DFT results

NiPtS2 (space group Pmna) by TASK → calculated excess of the least direct gap over the band gap in TASK 0.00 eV
ZnGeN2 (space group I-42d) by TASK → calculated excess of the least direct gap over the band gap in TASK 0.00 eV
Be2SiP2Se (space group I-4m2) by TASK → calculated excess of the least direct gap over the band gap in TASK 0.14 eV
wurtzite MgO (space group P63mc) by TASK → calculated excess of the least direct gap over the band gap in TASK 0.00 eV